Computed values

Calculations on rutile SnO2 [P42/mnm] (-0.8% biaxial strain in the (001) plane) with MACE-MPA-0 (machine-learned potential) (remark: without LO-TO splitting) yield an ω_max(Γ) of 720 cm^-1. Experimentally, unstrained SnO2 (rutile, P42/mnm) has a highest zone-centre phonon of 776 cm⁻¹ (B2g Raman).